Computed values

tetragonal Ag-Pd-Sn compound AgPd2Sn (No. 123)
functional: rSCAN
remark: doubtful: it includes the strain energy of another functional's geometry
energy of mixing from Pd3Sn and Ag3Sn in the Pm-3m structure: -13.24 meV/atom

tetragonal Ag-Pd-Sn compound Ag5PdSn2 (No. 139)
functional: WC
remark: doubtful: it includes the strain energy of another functional's geometry
energy of mixing from Pd3Sn and Ag3Sn in the Pm-3m structure: 6.204 meV/atom

tetragonal Ag-Pd-Sn compound Ag2PdSn (No. 123)
functional: PET-OMAD-S (machine-learned potential)
remark: doubtful: the cell and its end members may not have kept one structure
energy of mixing from Pd3Sn and Ag3Sn in the Pm-3m structure: 15.96 meV/atom